DFT results

1. the reaction N2H4* → 2 NH2* on Rh(111): harmonic transition-state theory on optB88-vdW//rev-vdW-DF2 (remark: the same calculation in rev-vdW-DF2 missed its lab check on barriers) log10 of the forward rate coefficient in s⁻¹ at 200 °C 10.4, log10 of the forward rate coefficient in s⁻¹ at 300 °C 10.9, log10 of the forward rate coefficient in s⁻¹ at 400 °C 11.2, common logarithm of the rate constant of the back reaction in s⁻¹ per site, at 300 °C and unit coverages -1.1, log10 of the reactive uptake coefficient per gas-surface collision at T = 300 °C 0.0
2. decomposition of surface-bound CH3C(CH2)CH3 to surface-bound CH3C(CH)CH3 and hydrogen adatom on Ir(111): harmonic transition-state theory on optB88-vdW//rev-vdW-DF2 (remark: the same calculation in rev-vdW-DF2 missed its lab check on barriers) log10 of the forward rate coefficient in s⁻¹ at 200 °C 10.0, log10 of the forward rate coefficient in s⁻¹ at 300 °C 10.4, log10 of the forward rate coefficient in s⁻¹ at 400 °C 10.8, common logarithm of the rate constant of the back reaction in s⁻¹ per site, at 300 °C and unit coverages 8.1, log10 of the reactive uptake coefficient per gas-surface collision at T = 300 °C 0.0